crystal & symmetry & method & imaginary part of the interband dielectric function at 3 eV & imaginary part of the interband dielectric function at 5 eV \\
\hline
Mg$_{5}$NiY & Cmcm, #63 & DFT (r2SCAN) & 7.6 & 2.4 \\